Relaxed structures from a DFT study of RhH(PF3)4 adsorbed on Rh(111) precovered with 1.9 PF3 per nm²

They can include metastable forms and reference structures, such as a clean host or a free molecule. Learned potentials proposed many of the starting structures, and made any amorphous part.

A slab (F9P3Rh100), relaxed in rev-vdW-DF2 with the first 50 atoms held:
112
Lattice="13.4753 0 0 -6.7377 11.67 0 0 0 25" pbc="T T F"
Rh 0 1.556 6
Rh 2.695 1.556 6
Rh 5.39 1.556 6
Rh 8.085 1.556 6
Rh 10.78 1.556 6
Rh -1.347 3.89 6
Rh 1.348 3.89 6
Rh 4.043 3.89 6
Rh 6.738 3.89 6
Rh 9.433 3.89 6
Rh -2.695 6.224 6
Rh 0 6.224 6
Rh 2.695 6.224 6
Rh 5.39 6.224 6
Rh 8.085 6.224 6
Rh -4.043 8.558 6
Rh -1.347 8.558 6
Rh 1.348 8.558 6
Rh 4.043 8.558 6
Rh 6.738 8.558 6
Rh -5.39 10.892 6
Rh -2.695 10.892 6
Rh 0 10.892 6
Rh 2.695 10.892 6
Rh 5.39 10.892 6
Rh 1.348 0.778 8.2
Rh 4.043 0.778 8.2
Rh 6.738 0.778 8.2
Rh 9.433 0.778 8.2
Rh 12.128 0.778 8.2
Rh 0 3.112 8.2
Rh 2.695 3.112 8.2
Rh 5.39 3.112 8.2
Rh 8.085 3.112 8.2
Rh 10.78 3.112 8.2
Rh -1.347 5.446 8.2
Rh 1.348 5.446 8.2
Rh 4.043 5.446 8.2
Rh 6.738 5.446 8.2
Rh 9.433 5.446 8.2
Rh -2.695 7.78 8.2
Rh 0 7.78 8.2
Rh 2.695 7.78 8.2
Rh 5.39 7.78 8.2
Rh 8.085 7.78 8.2
Rh -4.043 10.114 8.2
Rh -1.347 10.114 8.2
Rh 1.348 10.114 8.2
Rh 4.043 10.114 8.2
Rh 6.738 10.114 8.2
Rh 2.687 0.008 10.375
Rh 5.386 0.002 10.359
Rh 8.091 0 10.358
Rh 10.793 0.003 10.374
Rh 13.466 0.005 10.38
Rh -1.341 2.341 10.381
Rh 1.35 2.324 10.379
Rh 4.033 2.33 10.37
Rh 6.734 2.333 10.358
Rh 9.441 2.331 10.362
Rh -2.686 4.662 10.37
Rh -0.005 4.657 10.376
Rh 2.688 4.662 10.36
Rh 5.386 4.664 10.358
Rh 8.09 4.667 10.36
Rh -4.04 7 10.358
Rh -1.347 6.998 10.359
Rh 1.344 6.997 10.357
Rh 4.043 7.006 10.357
Rh 6.737 7.008 10.358
Rh -5.392 9.345 10.361
Rh -2.697 9.342 10.358
Rh 0 9.336 10.356
Rh 2.698 9.338 10.358
Rh 5.39 9.346 10.37
Rh 0 1.554 12.532
Rh 5.413 1.555 12.524
Rh 8.081 1.554 12.528
Rh 10.76 1.557 12.529
Rh 1.363 3.91 12.527
Rh 4.054 3.911 12.526
Rh 6.74 3.893 12.526
Rh 9.411 3.887 12.525
Rh -2.701 6.245 12.525
Rh 0.008 6.245 12.527
Rh 2.7 6.228 12.528
Rh 5.393 6.222 12.527
Rh 8.084 6.223 12.525
Rh 4.029 8.539 12.525
Rh 6.748 8.537 12.524
Rh -4.039 8.552 12.527
Rh -1.344 8.56 12.527
Rh 1.347 8.556 12.527
Rh -5.381 10.873 12.528
Rh -2.681 10.874 12.524
Rh 0.004 10.889 12.525
Rh 2.675 10.885 12.526
Rh 2.709 1.556 12.703
Rh -1.351 3.898 12.704
Rh 5.388 10.88 12.705
P 2.789 1.56 14.841
P -1.408 3.978 14.842
P 5.334 10.803 14.842
F 2.83 0.191 15.622
F 4.002 2.254 15.575
F -2.617 4.688 15.568
F -0.244 4.696 15.626
F 5.331 9.404 15.573
F 4.122 11.446 15.619
F 1.631 2.244 15.664
F -1.429 2.635 15.669
F 6.499 11.467 15.672

A slab (F9P3Rh100), relaxed in rev-vdW-DF2 with the first 50 atoms held:
112
Lattice="13.4753 0 0 -6.7377 11.67 0 0 0 25" pbc="T T F"
Rh 0 1.556 6
Rh 2.695 1.556 6
Rh 5.39 1.556 6
Rh 8.085 1.556 6
Rh 10.78 1.556 6
Rh -1.347 3.89 6
Rh 1.348 3.89 6
Rh 4.043 3.89 6
Rh 6.738 3.89 6
Rh 9.433 3.89 6
Rh -2.695 6.224 6
Rh 0 6.224 6
Rh 2.695 6.224 6
Rh 5.39 6.224 6
Rh 8.085 6.224 6
Rh -4.043 8.558 6
Rh -1.347 8.558 6
Rh 1.348 8.558 6
Rh 4.043 8.558 6
Rh 6.738 8.558 6
Rh -5.39 10.892 6
Rh -2.695 10.892 6
Rh 0 10.892 6
Rh 2.695 10.892 6
Rh 5.39 10.892 6
Rh 1.348 0.778 8.2
Rh 4.043 0.778 8.2
Rh 6.738 0.778 8.2
Rh 9.433 0.778 8.2
Rh 12.128 0.778 8.2
Rh 0 3.112 8.2
Rh 2.695 3.112 8.2
Rh 5.39 3.112 8.2
Rh 8.085 3.112 8.2
Rh 10.78 3.112 8.2
Rh -1.347 5.446 8.2
Rh 1.348 5.446 8.2
Rh 4.043 5.446 8.2
Rh 6.738 5.446 8.2
Rh 9.433 5.446 8.2
Rh -2.695 7.78 8.2
Rh 0 7.78 8.2
Rh 2.695 7.78 8.2
Rh 5.39 7.78 8.2
Rh 8.085 7.78 8.2
Rh -4.043 10.114 8.2
Rh -1.347 10.114 8.2
Rh 1.348 10.114 8.2
Rh 4.043 10.114 8.2
Rh 6.738 10.114 8.2
Rh -0.001 0.007 10.377
Rh 8.086 0 10.356
Rh -1.339 2.335 10.374
Rh 1.338 2.329 10.372
Rh 4.036 2.332 10.36
Rh 6.738 2.336 10.356
Rh 9.441 2.339 10.363
Rh -2.693 4.673 10.376
Rh -0.004 4.666 10.358
Rh 2.69 4.664 10.357
Rh 5.391 4.674 10.359
Rh 8.087 4.676 10.359
Rh -4.036 6.998 10.375
Rh -1.357 6.996 10.373
Rh 1.342 7 10.358
Rh 4.045 7.004 10.358
Rh 6.743 7.012 10.378
Rh -2.702 9.33 10.359
Rh -0.005 9.331 10.36
Rh 2.701 9.335 10.359
Rh 5.403 9.336 10.375
Rh 8.078 9.333 10.379
Rh -4.051 11.665 10.359
Rh -1.35 11.668 10.355
Rh 4.05 11.668 10.36
Rh 10.759 1.549 12.526
Rh 2.716 1.557 12.526
Rh 5.393 1.555 12.524
Rh 8.081 1.553 12.526
Rh -1.344 3.889 12.524
Rh 1.361 3.905 12.526
Rh 4.045 3.888 12.526
Rh 6.734 3.881 12.529
Rh 9.418 3.873 12.53
Rh 0.019 6.227 12.528
Rh 2.695 6.222 12.528
Rh 5.374 6.206 12.527
Rh 8.074 6.202 12.526
Rh -4.026 8.574 12.527
Rh -1.335 8.577 12.526
Rh 1.351 8.56 12.526
Rh 4.023 8.552 12.529
Rh -5.371 10.893 12.527
Rh -2.684 10.896 12.529
Rh 0.003 10.895 12.525
Rh 2.688 10.89 12.527
Rh 5.37 10.894 12.529
Rh 0.005 1.556 12.71
Rh -2.691 6.221 12.707
Rh 6.734 8.553 12.707
P -0.004 1.584 14.849
P -2.695 6.195 14.846
P 6.72 8.565 14.846
F 0.787 0.471 15.641
F 12.105 1.468 15.628
F 0.571 2.836 15.615
F -1.911 5.058 15.611
F 9.413 6.064 15.625
F 6.327 7.255 15.631
F -2.116 7.425 15.644
F 8.05 8.892 15.63
F 5.771 9.564 15.617

A slab (F9P3Rh100), relaxed in rev-vdW-DF2 with the first 50 atoms held:
112
Lattice="13.4753 0 0 -6.7377 11.67 0 0 0 25" pbc="T T F"
Rh 0 1.556 6
Rh 2.695 1.556 6
Rh 5.39 1.556 6
Rh 8.085 1.556 6
Rh 10.78 1.556 6
Rh -1.347 3.89 6
Rh 1.348 3.89 6
Rh 4.043 3.89 6
Rh 6.738 3.89 6
Rh 9.433 3.89 6
Rh -2.695 6.224 6
Rh 0 6.224 6
Rh 2.695 6.224 6
Rh 5.39 6.224 6
Rh 8.085 6.224 6
Rh -4.043 8.558 6
Rh -1.347 8.558 6
Rh 1.348 8.558 6
Rh 4.043 8.558 6
Rh 6.738 8.558 6
Rh -5.39 10.892 6
Rh -2.695 10.892 6
Rh 0 10.892 6
Rh 2.695 10.892 6
Rh 5.39 10.892 6
Rh 1.348 0.778 8.2
Rh 4.043 0.778 8.2
Rh 6.738 0.778 8.2
Rh 9.433 0.778 8.2
Rh 12.128 0.778 8.2
Rh 0 3.112 8.2
Rh 2.695 3.112 8.2
Rh 5.39 3.112 8.2
Rh 8.085 3.112 8.2
Rh 10.78 3.112 8.2
Rh -1.347 5.446 8.2
Rh 1.348 5.446 8.2
Rh 4.043 5.446 8.2
Rh 6.738 5.446 8.2
Rh 9.433 5.446 8.2
Rh -2.695 7.78 8.2
Rh 0 7.78 8.2
Rh 2.695 7.78 8.2
Rh 5.39 7.78 8.2
Rh 8.085 7.78 8.2
Rh -4.043 10.114 8.2
Rh -1.347 10.114 8.2
Rh 1.348 10.114 8.2
Rh 4.043 10.114 8.2
Rh 6.738 10.114 8.2
Rh -0.001 0.008 10.377
Rh 8.086 0 10.356
Rh -1.341 2.336 10.371
Rh 1.339 2.329 10.372
Rh 4.036 2.332 10.36
Rh 6.738 2.336 10.356
Rh 9.44 2.339 10.362
Rh -2.692 4.672 10.374
Rh -0.003 4.666 10.358
Rh 2.691 4.664 10.357
Rh 5.392 4.674 10.359
Rh 8.088 4.676 10.36
Rh -4.035 6.997 10.377
Rh -1.357 6.997 10.372
Rh 1.342 7 10.358
Rh 4.046 7.004 10.358
Rh 6.744 7.012 10.377
Rh -2.702 9.331 10.36
Rh -0.005 9.331 10.36
Rh 2.701 9.335 10.359
Rh 5.403 9.337 10.374
Rh 8.079 9.333 10.38
Rh -4.051 11.666 10.36
Rh -1.35 11.668 10.355
Rh 4.05 11.669 10.36
Rh 10.758 1.548 12.524
Rh 2.716 1.557 12.527
Rh 5.393 1.555 12.525
Rh 8.08 1.552 12.526
Rh -1.342 3.891 12.525
Rh 1.363 3.906 12.526
Rh 4.046 3.888 12.527
Rh 6.734 3.881 12.53
Rh 9.416 3.872 12.526
Rh 0.022 6.227 12.524
Rh 2.697 6.222 12.528
Rh 5.376 6.206 12.527
Rh 8.076 6.202 12.529
Rh -4.027 8.574 12.527
Rh -1.337 8.576 12.529
Rh 1.35 8.56 12.525
Rh 4.022 8.552 12.527
Rh -5.371 10.896 12.527
Rh -2.685 10.896 12.53
Rh 0.002 10.893 12.526
Rh 2.688 10.89 12.527
Rh 5.37 10.894 12.53
Rh 0.003 1.558 12.704
Rh -2.689 6.219 12.703
Rh 6.734 8.553 12.703
P -0.046 1.633 14.841
P -2.634 6.147 14.84
P 6.692 8.564 14.843
F 12.045 1.728 15.592
F 0.685 2.809 15.598
F 10.56 4.784 15.585
F -1.304 6.528 15.598
F 6.624 7.196 15.626
F 7.887 9.208 15.641
F 5.515 9.296 15.597
F 0.563 0.438 15.671
F -3.62 7.049 15.677

A slab (F9P3Rh100), relaxed in rev-vdW-DF2 with the first 50 atoms held:
112
Lattice="13.4753 0 0 -6.7377 11.67 0 0 0 25" pbc="T T F"
Rh 0 1.556 6
Rh 2.695 1.556 6
Rh 5.39 1.556 6
Rh 8.085 1.556 6
Rh 10.78 1.556 6
Rh -1.347 3.89 6
Rh 1.348 3.89 6
Rh 4.043 3.89 6
Rh 6.738 3.89 6
Rh 9.433 3.89 6
Rh -2.695 6.224 6
Rh 0 6.224 6
Rh 2.695 6.224 6
Rh 5.39 6.224 6
Rh 8.085 6.224 6
Rh -4.043 8.558 6
Rh -1.347 8.558 6
Rh 1.348 8.558 6
Rh 4.043 8.558 6
Rh 6.738 8.558 6
Rh -5.39 10.892 6
Rh -2.695 10.892 6
Rh 0 10.892 6
Rh 2.695 10.892 6
Rh 5.39 10.892 6
Rh 1.348 0.778 8.2
Rh 4.043 0.778 8.2
Rh 6.738 0.778 8.2
Rh 9.433 0.778 8.2
Rh 12.128 0.778 8.2
Rh 0 3.112 8.2
Rh 2.695 3.112 8.2
Rh 5.39 3.112 8.2
Rh 8.085 3.112 8.2
Rh 10.78 3.112 8.2
Rh -1.347 5.446 8.2
Rh 1.348 5.446 8.2
Rh 4.043 5.446 8.2
Rh 6.738 5.446 8.2
Rh 9.433 5.446 8.2
Rh -2.695 7.78 8.2
Rh 0 7.78 8.2
Rh 2.695 7.78 8.2
Rh 5.39 7.78 8.2
Rh 8.085 7.78 8.2
Rh -4.043 10.114 8.2
Rh -1.347 10.114 8.2
Rh 1.348 10.114 8.2
Rh 4.043 10.114 8.2
Rh 6.738 10.114 8.2
Rh 2.695 -0.001 10.362
Rh 1.346 2.335 10.362
Rh 4.043 2.335 10.362
Rh 6.737 2.33 10.357
Rh 9.432 2.324 10.363
Rh 12.127 2.33 10.356
Rh -2.695 4.668 10.356
Rh 0.003 4.67 10.356
Rh 2.694 4.68 10.376
Rh 5.386 4.67 10.357
Rh 8.084 4.667 10.356
Rh -4.042 7.003 10.356
Rh -1.34 7.008 10.363
Rh 1.356 7.004 10.373
Rh 4.035 7.006 10.375
Rh 6.73 7.006 10.362
Rh -2.692 9.338 10.357
Rh 0.005 9.342 10.377
Rh 2.695 9.336 10.355
Rh 5.384 9.341 10.375
Rh 8.082 9.338 10.357
Rh -1.337 11.663 10.374
Rh 1.345 11.664 10.377
Rh 4.045 11.66 10.373
Rh 6.726 11.665 10.376
Rh 0.007 1.571 12.531
Rh 2.696 1.555 12.529
Rh 5.385 1.574 12.527
Rh 8.091 1.577 12.53
Rh 10.778 1.577 12.526
Rh -1.349 3.891 12.529
Rh 1.336 3.873 12.528
Rh 4.051 3.876 12.527
Rh 6.744 3.891 12.528
Rh 9.433 3.893 12.525
Rh -2.696 6.221 12.524
Rh -0.018 6.215 12.529
Rh 5.411 6.219 12.525
Rh 8.09 6.222 12.525
Rh -1.363 8.542 12.527
Rh 6.753 8.544 12.528
Rh -4.041 8.552 12.528
Rh 1.347 8.558 12.526
Rh 4.043 8.556 12.527
Rh -5.37 10.892 12.525
Rh -2.71 10.887 12.53
Rh 2.698 10.893 12.526
Rh 2.697 6.217 12.705
Rh -0.001 10.894 12.704
Rh 5.398 10.892 12.705
P 2.69 6.267 14.843
P 0.025 10.878 14.842
P 5.351 10.878 14.843
F 6.063 0.374 15.64
F 11.375 0.382 15.617
F 2.029 5.082 15.647
F 4.06 6.315 15.623
F 1.976 7.457 15.595
F -0.622 9.669 15.621
F 4.66 9.677 15.6
F 1.409 10.901 15.602
F 6.706 10.883 15.649

A slab (F21HP7Rh101), relaxed in rev-vdW-DF2 with the first 50 atoms held:
130
Lattice="13.4753 0 0 -6.7377 11.67 0 0 0 25" pbc="T T F"
Rh 0 1.556 6
Rh 2.695 1.556 6
Rh 5.39 1.556 6
Rh 8.085 1.556 6
Rh 10.78 1.556 6
Rh -1.347 3.89 6
Rh 1.348 3.89 6
Rh 4.043 3.89 6
Rh 6.738 3.89 6
Rh 9.433 3.89 6
Rh -2.695 6.224 6
Rh 0 6.224 6
Rh 2.695 6.224 6
Rh 5.39 6.224 6
Rh 8.085 6.224 6
Rh -4.043 8.558 6
Rh -1.347 8.558 6
Rh 1.348 8.558 6
Rh 4.043 8.558 6
Rh 6.738 8.558 6
Rh -5.39 10.892 6
Rh -2.695 10.892 6
Rh 0 10.892 6
Rh 2.695 10.892 6
Rh 5.39 10.892 6
Rh 1.348 0.778 8.2
Rh 4.043 0.778 8.2
Rh 6.738 0.778 8.2
Rh 9.433 0.778 8.2
Rh 12.128 0.778 8.2
Rh 0 3.112 8.2
Rh 2.695 3.112 8.2
Rh 5.39 3.112 8.2
Rh 8.085 3.112 8.2
Rh 10.78 3.112 8.2
Rh -1.347 5.446 8.2
Rh 1.348 5.446 8.2
Rh 4.043 5.446 8.2
Rh 6.738 5.446 8.2
Rh 9.433 5.446 8.2
Rh -2.695 7.78 8.2
Rh 0 7.78 8.2
Rh 2.695 7.78 8.2
Rh 5.39 7.78 8.2
Rh 8.085 7.78 8.2
Rh -4.043 10.114 8.2
Rh -1.347 10.114 8.2
Rh 1.348 10.114 8.2
Rh 4.043 10.114 8.2
Rh 6.738 10.114 8.2
Rh 8.085 0 10.329
Rh 5.396 4.679 10.347
Rh -1.36 7.001 10.347
Rh -6.732 11.66 10.349
Rh 5.391 0.01 10.362
Rh 10.778 0.001 10.365
Rh 1.348 2.332 10.353
Rh 4.052 2.33 10.361
Rh 6.734 2.335 10.364
Rh 9.438 2.326 10.359
Rh 12.119 2.329 10.364
Rh -0.003 4.668 10.351
Rh 2.696 4.671 10.353
Rh 8.081 4.674 10.379
Rh 10.768 4.673 10.359
Rh 1.345 7.012 10.363
Rh 4.053 7.012 10.361
Rh 6.756 7.008 10.424
Rh 9.415 7.015 10.425
Rh -2.7 9.332 10.379
Rh 0.002 9.335 10.362
Rh 2.686 9.336 10.363
Rh 5.398 9.335 10.377
Rh 8.084 9.317 10.425
Rh -4.042 11.656 10.358
Rh 8.083 1.535 12.501
Rh 0.02 1.571 12.517
Rh 2.676 1.573 12.52
Rh -1.323 3.9 12.519
Rh 1.345 3.891 12.517
Rh 4.022 3.898 12.52
Rh 6.697 3.874 12.497
Rh 9.471 3.858 12.49
Rh -2.651 6.208 12.537
Rh 0 6.2 12.519
Rh 2.689 6.197 12.517
Rh 5.351 6.191 12.541
Rh -1.316 8.534 12.496
Rh 3.996 8.54 12.488
Rh -5.398 10.942 12.543
Rh -2.687 10.945 12.49
Rh 0.018 10.902 12.502
Rh 2.675 10.905 12.503
Rh 5.396 10.932 12.495
Rh 5.389 1.566 12.702
Rh 10.789 1.551 12.7
Rh 1.34 8.553 12.699
Rh 8.098 6.052 12.831
Rh 6.587 8.626 12.828
Rh -3.901 8.661 12.833
H 8.091 7.778 13.286
P 10.897 1.542 14.842
P 5.333 1.674 14.844
P 1.27 8.456 14.841
F 8.546 3.736 14.861
F 4.346 9.392 14.854
F -2.115 10.199 14.872
P 8.372 5.387 14.97
P 5.864 8.719 14.963
P -3.459 9.229 14.971
Rh 8.083 7.779 15.116
F -0.049 7.972 15.55
F 11.969 0.636 15.553
F 4.014 1.276 15.604
F 11.22 2.88 15.604
F 5.568 3.059 15.553
F 2.27 7.509 15.602
F 6.355 0.82 15.68
F 9.64 1.094 15.674
F 9.762 5.47 15.743
F 5.243 7.473 15.738
F 1.503 9.767 15.678
F -4.228 10.386 15.749
F 7.291 5.151 16.121
F -2.723 8.4 16.119
F 6.198 9.773 16.114
P 8.08 7.779 17.33
F 9.046 6.807 18.1
F 6.753 7.428 18.097
F -5.038 9.103 18.1

A slab (F21HP7Rh101), relaxed in rev-vdW-DF2 with the first 50 atoms held:
130
Lattice="13.4753 0 0 -6.7377 11.67 0 0 0 25" pbc="T T F"
Rh 0 1.556 6
Rh 2.695 1.556 6
Rh 5.39 1.556 6
Rh 8.085 1.556 6
Rh 10.78 1.556 6
Rh -1.347 3.89 6
Rh 1.348 3.89 6
Rh 4.043 3.89 6
Rh 6.738 3.89 6
Rh 9.433 3.89 6
Rh -2.695 6.224 6
Rh 0 6.224 6
Rh 2.695 6.224 6
Rh 5.39 6.224 6
Rh 8.085 6.224 6
Rh -4.043 8.558 6
Rh -1.347 8.558 6
Rh 1.348 8.558 6
Rh 4.043 8.558 6
Rh 6.738 8.558 6
Rh -5.39 10.892 6
Rh -2.695 10.892 6
Rh 0 10.892 6
Rh 2.695 10.892 6
Rh 5.39 10.892 6
Rh 1.348 0.778 8.2
Rh 4.043 0.778 8.2
Rh 6.738 0.778 8.2
Rh 9.433 0.778 8.2
Rh 12.128 0.778 8.2
Rh 0 3.112 8.2
Rh 2.695 3.112 8.2
Rh 5.39 3.112 8.2
Rh 8.085 3.112 8.2
Rh 10.78 3.112 8.2
Rh -1.347 5.446 8.2
Rh 1.348 5.446 8.2
Rh 4.043 5.446 8.2
Rh 6.738 5.446 8.2
Rh 9.433 5.446 8.2
Rh -2.695 7.78 8.2
Rh 0 7.78 8.2
Rh 2.695 7.78 8.2
Rh 5.39 7.78 8.2
Rh 8.085 7.78 8.2
Rh -4.043 10.114 8.2
Rh -1.347 10.114 8.2
Rh 1.348 10.114 8.2
Rh 4.043 10.114 8.2
Rh 6.738 10.114 8.2
Rh -1.34 2.34 10.342
Rh 9.429 2.336 10.346
Rh -6.735 11.668 10.33
Rh -1.34 11.666 10.35
Rh 4.043 11.666 10.34
Rh 2.696 0.001 10.364
Rh 1.361 2.33 10.354
Rh 4.037 2.332 10.364
Rh 6.732 2.344 10.367
Rh -2.695 4.68 10.351
Rh 0.002 4.679 10.378
Rh 2.691 4.675 10.362
Rh 5.397 4.663 10.366
Rh 8.073 4.671 10.367
Rh -4.037 7.008 10.365
Rh -1.332 7.008 10.421
Rh 1.33 7.016 10.427
Rh 4.033 6.994 10.35
Rh 6.735 7.009 10.364
Rh -2.687 9.335 10.374
Rh -0.004 9.318 10.422
Rh 2.688 9.325 10.379
Rh 5.392 9.327 10.359
Rh 8.077 9.334 10.362
Rh 1.344 11.66 10.363
Rh -0.016 1.536 12.497
Rh 5.398 1.556 12.517
Rh 8.095 1.564 12.518
Rh 10.789 1.561 12.511
Rh -1.395 3.852 12.499
Rh 1.385 3.855 12.486
Rh 4.047 3.898 12.52
Rh 9.437 3.877 12.517
Rh -2.733 6.185 12.541
Rh 2.732 6.215 12.539
Rh 5.381 6.221 12.517
Rh 8.085 6.215 12.519
Rh -4.088 8.544 12.49
Rh 4.068 8.541 12.5
Rh -5.412 10.906 12.501
Rh -2.689 10.927 12.495
Rh -0.01 10.943 12.539
Rh 5.402 10.914 12.501
Rh 2.724 10.96 12.493
Rh 2.699 1.546 12.701
Rh 6.741 3.889 12.701
Rh 6.728 8.56 12.701
Rh 0.005 6.04 12.832
Rh -1.494 8.619 12.822
Rh 1.484 8.681 12.836
H 0.015 7.767 13.277
P 2.791 1.521 14.844
P 6.739 3.892 14.842
P 6.644 8.496 14.844
F -3.752 9.312 14.83
F 3.089 10.451 14.843
F 0.418 3.707 14.866
P 0.246 5.352 14.963
P -2.215 8.664 14.967
P 1.839 9.354 14.961
Rh 0.001 7.77 15.11
F 3.844 0.593 15.556
F 6.373 2.569 15.617
F 3.131 2.851 15.615
F 8.067 4.237 15.615
F 5.775 4.87 15.616
F 7.586 7.501 15.618
F 5.296 8.101 15.552
F 1.524 1.09 15.667
F -2.839 7.408 15.722
F 6.951 9.799 15.669
F 0.972 10.459 15.714
F 1.617 5.434 15.773
F -0.874 5.131 16.078
F 2.638 8.618 16.127
F -1.936 9.721 16.129
P 0.003 7.772 17.322
F 1.005 6.836 18.093
F -1.31 7.377 18.091
F 0.315 9.109 18.088

A slab (F21HP7Rh101), relaxed in rev-vdW-DF2 with the first 50 atoms held:
130
Lattice="13.4753 0 0 -6.7377 11.67 0 0 0 25" pbc="T T F"
Rh 0 1.556 6
Rh 2.695 1.556 6
Rh 5.39 1.556 6
Rh 8.085 1.556 6
Rh 10.78 1.556 6
Rh -1.347 3.89 6
Rh 1.348 3.89 6
Rh 4.043 3.89 6
Rh 6.738 3.89 6
Rh 9.433 3.89 6
Rh -2.695 6.224 6
Rh 0 6.224 6
Rh 2.695 6.224 6
Rh 5.39 6.224 6
Rh 8.085 6.224 6
Rh -4.043 8.558 6
Rh -1.347 8.558 6
Rh 1.348 8.558 6
Rh 4.043 8.558 6
Rh 6.738 8.558 6
Rh -5.39 10.892 6
Rh -2.695 10.892 6
Rh 0 10.892 6
Rh 2.695 10.892 6
Rh 5.39 10.892 6
Rh 1.348 0.778 8.2
Rh 4.043 0.778 8.2
Rh 6.738 0.778 8.2
Rh 9.433 0.778 8.2
Rh 12.128 0.778 8.2
Rh 0 3.112 8.2
Rh 2.695 3.112 8.2
Rh 5.39 3.112 8.2
Rh 8.085 3.112 8.2
Rh 10.78 3.112 8.2
Rh -1.347 5.446 8.2
Rh 1.348 5.446 8.2
Rh 4.043 5.446 8.2
Rh 6.738 5.446 8.2
Rh 9.433 5.446 8.2
Rh -2.695 7.78 8.2
Rh 0 7.78 8.2
Rh 2.695 7.78 8.2
Rh 5.39 7.78 8.2
Rh 8.085 7.78 8.2
Rh -4.043 10.114 8.2
Rh -1.347 10.114 8.2
Rh 1.348 10.114 8.2
Rh 4.043 10.114 8.2
Rh 6.738 10.114 8.2
Rh -1.344 2.335 10.347
Rh 9.427 2.335 10.34
Rh 5.389 4.68 10.348
Rh -1.355 6.997 10.35
Rh 1.344 11.668 10.33
Rh 4.043 11.66 10.343
Rh 5.389 0.009 10.361
Rh 1.354 2.344 10.368
Rh 4.049 2.332 10.362
Rh 6.728 2.338 10.36
Rh 0.012 4.666 10.364
Rh 2.688 4.666 10.369
Rh 8.077 4.679 10.379
Rh 10.774 4.675 10.364
Rh 1.346 7.007 10.364
Rh 4.05 7.004 10.363
Rh 6.757 7.007 10.425
Rh 9.418 7.017 10.423
Rh -2.7 9.332 10.378
Rh 0.001 9.334 10.361
Rh 2.684 9.327 10.357
Rh 5.399 9.328 10.375
Rh 8.085 9.318 10.422
Rh -6.728 11.664 10.352
Rh -4.041 11.662 10.363
Rh 8.096 1.536 12.499
Rh 10.777 1.544 12.509
Rh -0.013 1.557 12.517
Rh 2.687 1.56 12.519
Rh 9.472 3.833 12.493
Rh -1.347 3.876 12.517
Rh 4.044 3.898 12.518
Rh 6.706 3.875 12.502
Rh -2.649 6.209 12.533
Rh -0.006 6.216 12.517
Rh 2.698 6.215 12.52
Rh 5.361 6.193 12.544
Rh -1.321 8.535 12.497
Rh 3.994 8.542 12.485
Rh -5.404 10.944 12.542
Rh -2.686 10.942 12.492
Rh 0.02 10.903 12.498
Rh 2.685 10.915 12.497
Rh 5.382 10.95 12.498
Rh 5.397 1.564 12.703
Rh 1.343 3.887 12.701
Rh 1.34 8.56 12.7
Rh 8.12 6.047 12.835
Rh 6.582 8.639 12.828
Rh -3.911 8.66 12.826
H 8.075 7.775 13.281
P 5.379 1.663 14.846
F 8.848 3.769 14.837
P 1.327 3.882 14.842
P 1.262 8.493 14.843
F -2.194 10.265 14.839
F 4.335 9.435 14.852
P 8.523 5.401 14.96
P 5.852 8.77 14.955
P -3.521 9.258 14.974
Rh 8.073 7.783 15.112
F 4.043 1.352 15.619
F 0.95 2.562 15.613
F 5.719 3.025 15.558
F 2.655 4.219 15.622
F 0.367 4.867 15.613
F 2.236 7.525 15.614
F -0.072 8.057 15.554
F 6.348 0.738 15.668
F 9.915 5.595 15.712
F 1.532 9.804 15.667
F -4.3 10.424 15.73
F 5.243 7.542 15.768
F 7.489 5.074 16.128
F -2.748 8.484 16.135
F 6.211 9.855 16.069
P 8.069 7.779 17.324
F 9.075 6.844 18.09
F 6.759 7.372 18.092
F -5.1 9.114 18.095
